Computed values

Li1 Na4 O4 Ru1 (C2, no. 5); r²SCAN (remark: doubtful); hole effective mass (harmonic mean over directions) 2.421 m0